Simulation summary

ZrO$_{2}$ with the monoclinic P21/c structure, Gd acceptors on 6.25% of the cation sublattice, O-site vacancies (1.56%) providing charge compensation (clamped to the polar phase's (001) plane at +3% biaxial strain, in its own lowest orientation, one quasi-random Zr30Gd2O63 cell) was studied in r²SCAN (remark: not checked against measurements), where its orientationally averaged static dielectric constant, clamped cell equals 20.4, its clamped out-of-plane static permittivity, with the long and twofold axes both in the film plane equals 22.1, its average ion-clamped dielectric constant ε$_{∞}$ equals 4.76, its lowest principal static κ at fixed strain equals 17.7, its intermediate principal component of the static permittivity tensor (clamped) equals 21.4 and its highest principal static relative permittivity at constant strain equals 22.2. Within r2SCAN+rVV10, polar orthorhombic (Pca21) ZrO2 with N on 3.12% of the anion sites and F on 3.12% of the anion sites (stress-free, Zr32O60N2F2 cell, single domain, axis 1 the long one and 3 along the polarization as counted from fluorite) (remark: not checked against measurements) is found to have a second-order elastic constant C11 of 378 GPa, a second-order elastic constant C22 of 387 GPa, a second-order elastic constant C33 of 385 GPa, a second-order elastic constant C23 of 130 GPa, a second-order elastic constant C13 of 112 GPa and a second-order elastic constant C12 of 147 GPa. Al on Ga's site with added H near the interface of amorphous Al2O3 on amorphous InGa3Zn2O8 (2.1 Å into the amorphous InGa3Zn2O8 from interface 1) was studied in HISS (remark: one site in one model; not checked against measurements), where its energy change on passivation, atoms exchanged with H$_{2}$ molecules, Fermi level at midgap of amorphous InGa$_{3}$Zn$_{2}$O$_{8}$ (negative if exothermic) equals -2.01 eV. An O atom (bonded to 1 In, 1 Ga and 1 Zn; 3.18 Å from the defect) at interstitial H (charge -1; as a hydroxyl; nearest metals In at 2.6 Å, In at 2.6 Å, Ga at 2.7 Å, Ga at 2.8 Å and In at 2.8 Å) in amorphous InGaZnO4 of low density (5.24 g/cm³) was studied in HSE06 on r2SCAN geometries (remark: such values missed their lab check; a learned potential made the glass; metals trap two of the electrons, and in HSE06 such forms are almost never as stable as charge +1), where its C_Q (e²qQ/h) of ¹⁷O equals 5.14 MHz. Within ωB97M-V//ωB97X-D3(BJ), the fragmentation of gaseous CF$_{3}$CH$_{2}$OCF$_{2}$CHF$_{2}$ into CHF$_{2}$CF$_{2}$OCH$_{2}$ and CF$_{3}$⁻ upon electron capture (parent molecule: 1,1,2,2-tetrafluoroethyl 2,2,2-trifluoroethyl ether) (remark: not checked against measurements) is found to have a thermodynamic threshold energy at 0 K of 2.30 eV. Within PBEsol (partly with r2SCAN force constants) + T-matrix and Boltzmann transport, an arsenic dopant on an oxygen site in beta-gallium sesquioxide (space group C2/m) (threefold (two tetrahedral Ga neighbors) O site, charge -1, As relaxed off the site, no free-carrier scattering, 1e20 defects/cm³, averaged over directions) (remark: the same calculation in r2SCAN missed its lab check on dopants that give free carriers; the defect's scattering is probably a little low) is found to have a phonon thermal conductivity at room temperature with defect-induced force-constant changes but no mass difference of 13.1 W/mK. Ge-site Co impurity at the 30-degree Shockley partial dislocation in germanium (space group Fd$\bar{3}$m) (Burgers vector 1/6⟨112⟩, line along ⟨110⟩, glide plane (111), core structure: glide set, with its core atoms paired along the line, one defect per 16.1 Å of line) was studied in dielectric-dependent r2SCAN hybrid on r2SCAN geometries (remark: the same calculation in r2SCAN missed its lab check in Si; an electronic state is unsure), where its defect–dislocation binding energy at midgap E$_{F}$, q = -1 at the core and q = -2 in the bulk, positive for attraction equals 0.66 eV. Within CCSD(T)//ωB97X-D3(BJ), the formation of the Nb(OH)3⁺/O⁻ ion pair in electron collisions with free NbO(OH)3 molecules (remark: not checked against measurements) is found to have a thermodynamic threshold energy at 0 K of 12.87 eV. the ligand-exchange pathway from AlF$_{3}$ + AlI$_{3}$ to AlF$_{2}$I + AlFI$_{2}$ in the gas phase was studied in ωB97X-D3(BJ), where its ΔS$_{rxn}$ at 298 K and 1 bar equals 23.9 J/(mol K) and its ΔZPVE from reactants to products equals -0.1 kJ mol⁻¹. The reaction Ga(CH3)3(g) → Ga(CH3)2* + CH3* (dissociative adsorption) at neighbouring atoms of two dimers in one row (bare Ge and bare Ge) on Si(001)-(2×1) with all other surface sites capped by H (2.36 nm² cell) was studied in RPBE//r2SCAN+rVV10 (remark: not checked against measurements), where its reaction energy ΔE, separated reactants → product equals -1.67 eV. Within rev-vdW-DF2, surface-bound NH on silicon-terminated NbSi$_{2}$(10$\bar{1}$2) (remark: this method missed its lab check; the surface itself rearranges) is found to have a reaction energy of formation from gaseous NH$_{3}$ and gaseous H$_{2}$ of -1.03 eV. a free-standing (100) slab of monoclinic (P21/c) ZrO$_{2}$ with 6 cation layers (with 2 H2O taken up on each face per 28 Å² cell) was studied in r2SCAN+rVV10 (remark: not checked against measurements), where its average metal–oxygen bond distance for surface O bonded to 2 cations equals 2.03 Å, its average Bader charge of surface O_2c equals -1.27 e, its average metal–oxygen bond distance for surface O bonded to 4 cations equals 2.21 Å, its average Bader charge of surface O_4c equals -1.36 e, its ⟨d$_{M}$–OH⟩ for 1-coordinate surface OH equals 2.11 Å and its average Bader charge of surface OH bonded to 1 cation equals -0.67 e.